Simulation summary

At the DD-PBE0 on HSE06 geometries level, a substitutional B impurity paired with a substitutional S impurity in diamond cubic silicon [Fd$\bar{3}$m] (charge 0, spin 1/2, about C3v symmetry, nucleus: S with 3 Si at 2.32 to 2.33 Å, part of the defect, 3.06 Å from the atom with the most spin) (remark: probably depends on the cell's size; the isotropic part lacks core polarization) shows an isotropic ³³S hyperfine constant of 144 MHz and a b(³³S) [A∥ = a + 2b] of -0.41 MHz.